DFT results

r²SCAN with HSE06's shift run on melt-quenched amorphous Se₆₉As₃₁ (remark: a learned potential made the glass) finished: refractive index n at λ = 1550 nm = 2.814